Computed values

crystal; system; functional; remark; result
As-vacancy defect near the interface of pseudomorphically strained In₀.₅Ga₀.₅As on InP(001); 6.6 Å into the In0.5Ga0.5As from interface 1, at a site bonded to 2 Ga + 2 In; HISS; "one site in one model; not converged with the cell's size; the same calculation in HSE06 missed its lab check"; "disproportionation energy U_eff for 2 D^q → D^(q+1) + D^(q−1), q = 0 -0.04 eV; disproportionation energy U_eff for 2 D^q → D^(q+1) + D^(q−1), q = -1 0.47 eV"
5-layer MoSe₂ in AbA CaC BcB CaC AbA stacking; sites lettered from the bottom, anions in capitals; HSE06 on r2SCAN+rVV10 geometries; not checked against measurements; "absolute Γ-point VBM position (referenced to the vacuum above) -5.480 eV; fraction of the VBM state localized on layer 1 from the bottom 8 %; fraction of the VBM state localized on layer 2 from the bottom 27 %; fraction of the VBM state localized on layer 3 from the bottom 31 %; fraction of the VBM state localized on layer 4 from the bottom 27 %; fraction of the VBM state localized on layer 5 from the bottom 8 %"